With WC, we obtain for the (100) face of CuLa3 [Pnma] (3.5 Å film) (remark: doubtful: it includes the strain energy of another functional's geometry) a specific surface energy of 1.25 J m⁻². With PET-MAD-S 1.6 (machine-learned potential), we obtain for the (11-20) surface of RhPd2In6 [P-3m1] (8.9 Å film) a specific surface energy of 0.96 J m⁻². With hybrid DFT (HSE06), we obtain for the (100) face of SnHgTl2Te4 [I-42m] (4.2 Å film) a specific surface energy of 0.16 J m⁻². With SevenNet-0 (machine-learned potential), we obtain for the (010) face of FeZr2Si2 [C2/m] (7.7 Å film) a specific surface energy of 2.14 J m⁻².